compound, system, functional, remark, stiffness coefficient C44 [GPa], stiffness coefficient C55 [GPa], stiffness coefficient C66 [GPa]
polar orthorhombic (Pca21) HfO2 with N on 6.25% of the anion sites and compensating vacancies on 3.12% of the O sites, "stress-free, Hf32O58N4 cell, single domain, axis 1 the long one and 3 along the polarization as counted from fluorite", r²SCAN, not checked against measurements, 81, 80, 110
HfO2 (polar orthorhombic Pca2₁) doped with Mg on 3.12% of the cation sublattice and charge-balanced by vacancies on 1.56% of O sites, "(111) layer strained biaxially by -2%, random alloy modelled by a single Hf31MgO63 SQS, no domain walls, long axis as 1 and polarization direction as 3, fluorite taken as the nonpolar reference", r2SCAN+rVV10, not checked against measurements, 95, 99, 138
"Al/Ta co-substituted Pca2₁ ZrO2 (Al on 6.25% of cation sites, Ta on 6.25% of cation sites)", "fully relaxed, one Zr28Al2Ta2O64 special quasirandom structure (SQS), single-domain, x_1 along the long axis and x_3 along P, with P referenced to fluorite", HSE06, not checked against measurements, 83, 57, 103
polar orthorhombic (Pca21) Hf0.5Zr0.5O2 with Ca on 9.38% of the cation sites and compensating vacancies on 4.69% of the O sites, "stress-free, one quasi-random Zr15Hf14Ca3O61 cell, single domain, axis 1 the long one and 3 along the polarization as counted from fluorite", r²SCAN, not checked against measurements; the polar phase is strongly distorted; a more distorted form of the stress-free polar phase is lower, 63, 44, 71
polar orthorhombic (Pca21) ZrO2 with Sc on 18.8% of the cation sites and compensating vacancies on 4.69% of the O sites, "stress-free, one quasi-random Zr26Sc6O61 cell, single domain, axis 1 the long one and 3 along the polarization as counted from fluorite", r²SCAN, not checked against measurements; a more distorted form of the stress-free polar phase is lower, 46, 53, 78
polar orthorhombic (Pca21) ZrO2 with Ca on 6.25% of the cation sites and W on 6.25% of the cation sites, "stress-free, one quasi-random Zr28Ca2W2O64 cell, single domain, axis 1 the long one and 3 along the polarization as counted from fluorite", r²SCAN, not checked against measurements, 79, 71, 108
"polar orthorhombic (Pca21) ZrO2 with Ca on 3.12% of the cation sites, compensating vacancies on 1.56% of the O sites and uncompensated vacancies on 3.12% of the O sites", "stress-free, one quasi-random Zr31CaO61 cell, single domain, axis 1 the long one and 3 along the polarization as counted from fluorite", HSE06, not checked against measurements, 81, 70, 104
"Sc/Ta co-substituted Pca2₁ HfO2 (Sc on 6.25% of cation sites, Ta on 6.25% of cation sites)", "fully relaxed, one Hf28Sc2Ta2O64 special quasirandom structure (SQS), single-domain, x_1 along the long axis and x_3 along P, with P referenced to fluorite", HSE06, not checked against measurements, 98, 89, 133
polar Pca2₁ phase of ZrO2 with 12.5 cat.% Ga and F on 6.25% of anion sites, "fully relaxed, one Zr28Ga4O60F4 special quasirandom structure (SQS), single-domain, x_1 along the long axis and x_3 along P, with P referenced to fluorite", PBEsol, not checked against measurements, 70, 43, 84
"Ge/Ti co-substituted Pca2₁ ZrO2 (Ge on 3.12% of cation sites, Ti on 3.12% of cation sites)", "fully relaxed, one Zr30GeTiO64 special quasirandom structure (SQS), single-domain, x_1 along the long axis and x_3 along P, with P referenced to fluorite", LDA, not checked against measurements, 81, 81, 119
Pca2₁ Hf0.5Zr0.5O2 with 6.25% Ti on the cation sites, "(001) layer strained biaxially by +1%, random alloy modelled by a single Hf15Zr15Ti2O64 SQS, no domain walls, long axis as 1 and polarization direction as 3, fluorite taken as the nonpolar reference", PBEsol, not checked against measurements, 79, 66, 109
Pca2₁ Hf0.5Zr0.5O2 with 6.25% Ge on the cation sites, "fully relaxed, one Hf15Zr15Ge2O64 special quasirandom structure (SQS), single-domain, x_1 along the long axis and x_3 along P, with P referenced to fluorite", HSE06, not checked against measurements, 84, 49, 99
polar orthorhombic (Pca21) HfO2 with In on 3.12% of the cation sites and Nb on 3.12% of the cation sites, "stress-free, one quasi-random Hf30InNbO64 cell, single domain, axis 1 the long one and 3 along the polarization as counted from fluorite", r²SCAN, not checked against measurements, 95, 90, 133
polar Pca2₁ phase of ZrO2 with 12.5 cat.% Nb and N on 6.25% of anion sites, "fully relaxed, one Zr28Nb4O60N4 special quasirandom structure (SQS), single-domain, x_1 along the long axis and x_3 along P, with P referenced to fluorite", PBEsol, not checked against measurements, 80, 84, 118
Hf0.5Zr0.5O2 (polar orthorhombic Pca2₁) doped with Gd on 12.5% of the cation sublattice and charge-balanced by vacancies on 3.12% of O sites, "(001) layer strained biaxially by -2%, random alloy modelled by a single Hf14Zr14Gd4O62 SQS, no domain walls, long axis as 1 and polarization direction as 3, fluorite taken as the nonpolar reference", r²SCAN, not checked against measurements, 76, 71, 108
"Al–Gd co-doped polar o-phase ZrO2 (Pca2_1) with Al on 3.12% and Gd on 3.12% of cation sites, compensated by vacancies on 1.56% of O sites", "fully relaxed, one Zr30AlGdO63 special quasirandom structure (SQS), single-domain, x_1 along the long axis and x_3 along P, with P referenced to fluorite", r²SCAN, not checked against measurements, 76, 65, 103
polar orthorhombic (Pca21) ZrO2 with Sc on 6.25% of the cation sites and compensating vacancies on 1.56% of the O sites, "(001) film at 0% biaxial strain, one quasi-random Zr30Sc2O63 cell, single domain, axis 1 the long one and 3 along the polarization as counted from fluorite", r2SCAN+rVV10, not checked against measurements, 81, 82, 115
"Gd/Ta co-substituted Pca2₁ HfO2 (Gd on 6.25% of cation sites, Ta on 6.25% of cation sites)", "fully relaxed, one Hf28Gd2Ta2O64 special quasirandom structure (SQS), single-domain, x_1 along the long axis and x_3 along P, with P referenced to fluorite", LDA, not checked against measurements, 93, 97, 138
polar orthorhombic Hf0.5Zr0.5O2 doped with 3.12% Ca (cation-site basis) with both compensating (1.56%) and uncompensated (3.12%) vacancies on the O sites, "fully relaxed, one Zr16Hf15CaO61 special quasirandom structure (SQS), single-domain, x_1 along the long axis and x_3 along P, with P referenced to fluorite", HSE06, not checked against measurements, 85, 77, 113
polar Pca2₁ phase of ZrO2 with 12.5 cat.% La and F on 6.25% of anion sites, "fully relaxed, one Zr28La4O60F4 special quasirandom structure (SQS), single-domain, x_1 along the long axis and x_3 along P, with P referenced to fluorite", HSE06, not checked against measurements, 78, 63, 90
orthorhombic Pca2₁ Hf0.5Zr0.5O2, "(001) layer strained biaxially by -3%, random alloy modelled by a single Hf16Zr16O64 SQS, no domain walls, long axis as 1 and polarization direction as 3, fluorite taken as the nonpolar reference", PBEsol, not checked against measurements, 91, 105, 155
Hf0.5Zr0.5O2 (polar orthorhombic Pca2₁) doped with Ba on 3.12% of the cation sublattice and charge-balanced by vacancies on 1.56% of O sites, "(111) layer strained biaxially by 0%, random alloy modelled by a single Zr16Hf15BaO63 SQS, no domain walls, long axis as 1 and polarization direction as 3, fluorite taken as the nonpolar reference", r²SCAN, not checked against measurements, 88, 81, 115
Hf0.5Zr0.5O2 (polar orthorhombic Pca2₁) doped with La on 6.25% of the cation sublattice and charge-balanced by vacancies on 1.56% of O sites, "(001) layer strained biaxially by 0%, random alloy modelled by a single Hf15Zr15La2O63 SQS, no domain walls, long axis as 1 and polarization direction as 3, fluorite taken as the nonpolar reference", r²SCAN, not checked against measurements, 85, 75, 109
polar orthorhombic (Pca21) HfO2 with Ce on 18.8% of the cation sites, "stress-free, one quasi-random Hf26Ce6O64 cell, single domain, axis 1 the long one and 3 along the polarization as counted from fluorite", HSE06, not checked against measurements, 87, 72, 109